Ru (Fm-3m), W on Ru's site at the intrinsic stacking fault on (111)
functional: PBEsol on rescaled r²SCAN geometries (VASP)
remark: not checked against measurements
segregation energy at the site closest to the fault plane (negative = bound): 0.046 eV
ΔE_seg (most favorable site near the fault, negative = segregation favored): -0.012 eV

splitting of chemisorbed Al(C₂H₅)₃Cl into adsorbed Al(C₂H₅)₃ and a chlorine adatom on Al-terminated Al₃Ta(110)
functional: r²SCAN+rVV10//rev-vdW-DF2
remark: the same calculation in rev-vdW-DF2 missed its lab check; the barrier may be too low, as DFT didn't follow the whole path
energy barrier for the surface reaction from the adsorbed initial state: 0.57 eV

amorphous form of InGaZnO₄, O atom (bonded to 2 In, 1 Ga and 1 Zn; 3.03 Å from the defect) at an O vacancy (charge +2; the missing O was bonded to 1 Ga and 2 Zn; nearest metals Zn at 2.6 Å, Zn at 2.8 Å, Zn at 2.9 Å, Ga at 2.9 Å and Ga at 3.5 Å)
functional: HSE06 on r²SCAN geometries
remark: such values missed their lab check; a learned potential made the glass
C_Q (e²qQ/h) of ¹⁷O: -4.84 MHz

AlMe2Cl adsorbed on bare rutile GeO2(110), undissociated, 0.93 molecules/nm²
functional: r²SCAN+rVV10
remark: at best metastable, as a reacted form is lower in r2SCAN+rVV10
shortest interfacial Cl-Ge bond, adsorbate Cl to substrate Ge: 2.34 Å
shortest interfacial Al-O bond, adsorbate Al to substrate O: 1.86 Å
maximum adsorption-induced Al–Cl bond length change: 0.290 Å